## NiAs-type PtSn, cobalt dopant on a tin site, 1 in 16
MS0 results
remark: doubtful: it includes the strain energy of another functional's geometry
ΔE_sub: 1.7 eV